Formula	Space group	System	Theory	Result
niobium vanadium boride (NbVB2)	Cmcm, #63	-	r2SCAN	modulus of rigidity (G) 221 GPa; Young's modulus (Y) 523 GPa
Al9Mg2Nb2Sc2Zr4	P-6m2, #187	-	r2SCAN	D_calc 4.44 g/cm^3; energy relative to the most stable decomposition products 31 meV per atom; cohesion energy 4.62 eV atom⁻¹; DOS(EF) 0.47 per eV per atom
barium zirconium titanium sulfide (Ba2ZrTiS6)	P21/c, #14	-	DD-r2SCANH with spin-orbit coupling	calculated Eg 1.5 eV
lutetium gold oxide (Lu3AuO6)	P-1, #2	-	r2SCAN	D_calc 10.47 g/cm^3; energy relative to the most stable decomposition products -31 meV per atom; cohesion energy 6.27 eV atom⁻¹
Cd3Hf3Mg5O16Sn	P1, #1	-	r2SCAN+U, scaled to measurement	r²SCAN+U emission energy Eem of Mn²⁺ 2.52 eV
SiS2	I41/acd	(101) surface	r2SCAN	E_vac − E_VBM 5.2 eV
ZrTa2Tl intermetallic	P4/nmm, #129	-	r2SCAN	formation energy per atom 0.1 eV atom⁻¹
actinium titanium oxide (Ac2Ti2O7)	Cmc21, #36	-	r2SCAN	V/N 13 Å³/atom
iron nickel phosphide (FeNiP)	P4/nmm, #129	-	r2SCAN	formation energy per atom -0.4 eV atom⁻¹
niobium palladium telluride (NbPd3Te)	Amm2, #38	-	r2SCAN	formation energy per atom -0.4 eV atom⁻¹
cesium rubidium hafnium oxide (Cs2Rb2Hf5O12)	P-3, #147	-	r2SCAN+rVV10	calculated minimum direct energy gap 4.75 eV
β-AuSe	C2/m	(100) surface	r2SCAN+rVV10	E_vac − E_VBM 5.7 eV
La4ZnO4TeSe2	I-4m2	-	r2SCAN	formation energy per atom -2.9 eV atom⁻¹
strontium lead sulfide (SrPbS2)	I41/amd, #141	neutral S vacancy	r2SCAN+rVV10	total magnetic moment change ΔM upon vacancy formation 0.00 μ_B
potassium iridium oxide (K24Ir8O33)	Cmm2, #35	-	r2SCAN	formation energy per atom -1.4 eV atom⁻¹
hafnium nitride (Hf3N2)	Immm, #71	-	r2SCAN	magnetic moment 0.0 μB per atom